First-principles data

diamond cubic Si (Fd3̄m), pair made of substitutional gallium and chromium at an interstitial site (Ga_Si–Crᵢ), charge +1, spin 2, about Cs symmetry, nucleus: Si with 4 Si at 2.33 to 2.42 Å and 1 Cr at 2.52 Å, 2.52 Å from the atom with the most spin, mean of 2 alike by DD-PBE0 on HSE06 geometries (remark: the isotropic part lacks core polarization) => isotropic HFCC of ²⁹Si 7.24 MHz, A_dip(²⁹Si) (A∥ = A_iso + 2A_dip) 1.11 MHz
4H-SiC, pair made of a vanadium atom occupying a silicon lattice site and hydrogen at an interstitial site, 4H polytype, charge +1, spin 1/2, on the quasi-cubic site of Si, about C1 symmetry, nucleus: Si with 4 C at 1.85 to 1.95 Å and 1 V at 2.62 Å, 2.62 Å from the atom with the most spin by PBEsol on HSE06 geometries (remark: the isotropic part lacks core polarization) => isotropic HFCC of ²⁹Si -40.5 MHz, A_dip(²⁹Si) (A∥ = A_iso + 2A_dip) -1.18 MHz